Crystal; Symmetry; System; Functional; Remark; Result
zirconia; P4₂/nmc, #137; tetragonal structure, [100] uniaxial tensile stress, remaining stresses relaxed to zero; DFT (r2SCAN); -; lowest phonon frequency (over a small supercell's wavevectors without the translations, negative if imaginary, at 1% tensile strain) 2.26 THz
a bilayer of GaSe-type GaInS2 (S-In-Ga-S from the bottom) on GaSe with its upper layer shifted 1/6 of the cell's long diagonal from AbbA AbbA stacking; -; sites lettered from the bottom, anions in capitals, strained to a common lattice, AbbA BccB is at 1/3; r²SCAN+rVV10; not checked against measurements; "energy relative to AbbA BccB stacking 41.65 meV per unit cell; interlayer spacing between the facing atomic planes 3.562 Å; electrostatic potential step (vacuum above minus below) 335.6 mV"